First-principles data

## Ta<sub>3</sub>SiGe<sub>4</sub> [P-43m, cubic]
vdW-DF results
remark: doubtful: the cell and its end members may not have kept one structure
formation energy referenced to the F-43m phases of SiGe and TaGe: 88.39 meV per atom